Calculated properties

## CaLa<sub>3</sub>Rh<sub>4</sub>Sn<sub>8</sub> [Cm, No. 8]
PBEsol results
heat of formation: -0.78 eV per atom

## ordered TaSe<sub>0.25</sub>S<sub>1.75</sub> [Pm, No. 6]
PET-MAD-S 1.6 (machine-learned potential) results
remark: doubtful: it includes the strain energy of another functional's geometry
heat of formation: -1.18 eV per atom

## Au<sub>8</sub>CuSn<sub>2</sub> [C2/m, No. 12]
PBEsol results
heat of formation: -0.05 eV per atom

## CaS<sub>2</sub>C<sub>2</sub>O<sub>6</sub>F<sub>6</sub> [R-3, No. 148], isolated sheet, number of layers: 1
rVV10 results
heat of formation: -1.75 eV per atom

## Nb<sub>4</sub>NiPdS<sub>8</sub> [P-1, No. 2]
HSE06 results
remark: doubtful: it includes the strain energy of another functional's geometry
heat of formation: -0.98 eV per atom

## Y<sub>8</sub>RuCu<sub>2</sub> [C2/m, No. 12]
r2SCAN+D3(BJ)-ATM results
heat of formation: -0.19 eV per atom

## HfAuCuIn [F-43m, No. 216]
r²SCAN results
heat of formation: -0.30 eV per atom

## ScMnSi [Pnma, No. 62]
PBEsol results
heat of formation: -0.64 eV per atom

## Ba<sub>2</sub>Mn<sub>2</sub>Al<sub>5</sub>In [I4/mmm, No. 139]
r²SCAN results
heat of formation: -0.11 eV per atom

## CaSc<sub>4</sub>Pd<sub>5</sub> [P4/mmm, No. 123]
r²SCAN results
heat of formation: -0.90 eV per atom

## BaAg<sub>4</sub>As<sub>2</sub> [P4<sub>2</sub>/mnm, No. 136]
PBEsol results
heat of formation: -0.35 eV per atom

## Cu<sub>2</sub>HgSiS<sub>4</sub> [I-42m, No. 121]
MACE-MPA-0 (machine-learned potential) results
heat of formation: -0.40 eV per atom

## Ag2ZnF5 [Cmcm]
MS-B86bl results
remark: doubtful: it includes the strain energy of another functional's geometry
heat of formation: -1.30 eV per atom

## ZrSe<sub>5</sub> [Cmcm, No. 63], isolated sheet, number of layers: 1
r2SCAN+D3(BJ) results
heat of formation: -0.73 eV per atom

## PtSSe [R-3m, No. 166]
MS1 results
remark: doubtful: it includes the strain energy of another functional's geometry
heat of formation: -0.36 eV per atom

## Li<sub>4</sub>Cd<sub>4</sub>TiAg [P4/m, No. 83]
r²SCAN results
heat of formation: -0.04 eV per atom